1. alpha-Al2O3, (Y_Al + Ga_Al) complex, in its lowest form at each charge: r2SCAN (remark: not checked against measurements) relaxation volume (charge 0) 16.2 Å³, slope of the formation energy with tensile biaxial strain in the (001) plane (charge 0) -521 meV/%, slope of the formation energy with tensile strain under uniaxial stress along [100] (charge 0) -184 meV/%